DFT results

* gas-phase electron-impact dissociative ionization e + NFBr₂ → NFBr⁺ + Br + 2e: B2GP-PLYP-D3(BJ)//ωB97X-D3(BJ) (remark: not checked against measurements) 0 K thermochemical limit for the reaction 11.46 eV
* gas-phase ion-pair formation e⁻ + GaMe2(O2CH) → GaMe2⁺ + O2CH⁻ + e⁻: r2SCAN-D4//ωB97X-D3(BJ) (remark: not checked against measurements) 0 K thermochemical limit for the reaction 7.58 eV
* gas-phase electron-impact dissociative ionization Hf(SiH₃)₄ + e⁻ → Hf(SiH₃)₃⁺ (rearranged) + SiH₃ + 2e⁻: CCSD(T)//ωB97X-D3(BJ) (remark: not checked against measurements) 0 K thermochemical limit for the reaction 9.28 eV
* gas-phase dissociative ionization e⁻ + MoCp(OH) → MoCp + OH⁺ + 2 e⁻: r2SCAN-D4//ωB97X-D3(BJ) (remark: not checked against measurements) 0 K thermochemical limit for the reaction 18.22 eV
* dissociative electron ionisation of isolated Ru(CO)₃ (products: Ru(CO)₂, CO⁺, 2 e⁻): CCSD(T)//ωB97X-D3(BJ) (remark: not checked against measurements) 0 K thermochemical limit for the reaction 15.57 eV
* gas-phase ion-pair dissociation e⁻ + TeOF₄ → TeF₄⁺ + O⁻ + e⁻: r2SCAN-D4//ωB97X-D3(BJ) (remark: not checked against measurements) 0 K thermochemical limit for the reaction 12.36 eV
* gas-phase dissociative electron attachment e⁻ + Ag(Me-amd) → Ag + Me-amd⁻, Me-amd: N,N'-dimethylacetamidinato: r2SCAN-D4//ωB97X-D3(BJ) (remark: not checked against measurements) 0 K thermochemical limit for the reaction 0.21 eV
* gas-phase electron-impact dissociative ionization e + HfHCl₂ → HfCl₂⁺ + H + 2e: r2SCAN-D4//ωB97X-D3(BJ) (remark: not checked against measurements) 0 K thermochemical limit for the reaction 10.50 eV
* the gas-phase dissociative ionization e⁻ + Rh(OH) → Rh⁺ + OH + 2 e⁻: B2GP-PLYP-D3(BJ)//ωB97X-D3(BJ) (remark: not checked against measurements; an atom's spin-orbit lowering may be too small) 0 K thermochemical limit for the reaction 10.35 eV
* dissociation of an isolated CuCl(N₂) molecule into Cu(N₂) and Cl⁻ upon capture of a free electron: PBE0-D3(BJ)//ωB97X-D3(BJ) (remark: not checked against measurements; a ligand is only loosely held, with no true bond) 0 K thermochemical limit for the reaction 1.19 eV
* the gas-phase dissociative ionization e⁻ + SnEtCl → SnEt + Cl⁺ + 2 e⁻: r2SCAN-D4//ωB97X-D3(BJ) (remark: not checked against measurements) 0 K thermochemical limit for the reaction 17.05 eV
* the gas-phase dissociative ionization e⁻ + RhOBr → RhO⁺ + Br + 2 e⁻: CCSD(T)//ωB97X-D3(BJ) (remark: not checked against measurements; some of this molecule's thresholds have a large triples correction) 0 K thermochemical limit for the reaction 11.47 eV
* the gas-phase dissociative ionization e⁻ + Ni(CO)2(NMe3) → Ni(CO)(NMe3) + CO⁺ + 2 e⁻: ωB97M-V//ωB97X-D3(BJ) (remark: not checked against measurements) 0 K thermochemical limit for the reaction 15.28 eV
* the gas-phase dissociative electron attachment e⁻ + Cr(OH)2 → Cr(OH) + OH⁻: CCSD(T)//ωB97X-D3(BJ) (remark: not checked against measurements) 0 K thermochemical limit for the reaction 2.53 eV
* the gas-phase dissociative electron attachment e⁻ + SBr2 → SBr⁻ + Br: r2SCAN-D4//ωB97X-D3(BJ) (remark: not checked against measurements) 0 K thermochemical limit for the reaction -0.28 eV
* the gas-phase dissociative ionization e⁻ + IrBr(CO)3 → Ir(CO)3⁺ + Br + 2 e⁻: PBE0-D3(BJ)//ωB97X-D3(BJ) (remark: not checked against measurements) 0 K thermochemical limit for the reaction 11.24 eV
* gas-phase dissociative ionization e⁻ + TaCl5(py) → TaCl5 + pyridine⁺ + 2 e⁻, py: pyridine: PBE0-D3(BJ)//ωB97X-D3(BJ) (remark: not checked against measurements) 0 K thermochemical limit for the reaction 10.20 eV
* ionizing collision of an electron with a free AlCl molecule yielding Al + Cl⁺ + 2e: PBE0-D3(BJ)//ωB97X-D3(BJ) (remark: not checked against measurements) 0 K thermochemical limit for the reaction 18.08 eV
* dissociation of an isolated CF₃Br molecule into CF₃ and Br⁻ upon capture of a free electron: B2GP-PLYP-D3(BJ)//ωB97X-D3(BJ) (remark: not checked against measurements) 0 K thermochemical limit for the reaction -0.38 eV
* gas-phase electron-impact dissociative ionization e + CdH₂ → CdH⁺ + H + 2e: B2GP-PLYP-D3(BJ)//ωB97X-D3(BJ) (remark: not checked against measurements) 0 K thermochemical limit for the reaction 10.52 eV
* electron-impact fragmentation of CF₃NF₂ gas into the positive ion CF₃⁺ and the negative ion NF₂⁻, parent molecule: pentafluoromethylamine: B2GP-PLYP-D3(BJ)//ωB97X-D3(BJ) (remark: not checked against measurements) 0 K thermochemical limit for the reaction 10.57 eV
* gas-phase ion-pair dissociation e⁻ + BCl₂I → BClI⁺ + Cl⁻ + e⁻: r2SCAN-D4//ωB97X-D3(BJ) (remark: not checked against measurements) 0 K thermochemical limit for the reaction 8.45 eV
* gas-phase dissociative ionization e⁻ + Nb(vinyl)Cl4 → NbCl4 + C2H3⁺ + 2 e⁻: r2SCAN-D4//ωB97X-D3(BJ) (remark: not checked against measurements) 0 K thermochemical limit for the reaction 10.75 eV
* gas-phase Ru(CO)₄⁺ production via e⁻ + Ru(CO)₄(PH₃) → Ru(CO)₄⁺ + PH₃ + 2e⁻: r2SCAN-D4//ωB97X-D3(BJ) (remark: not checked against measurements) 0 K thermochemical limit for the reaction 8.97 eV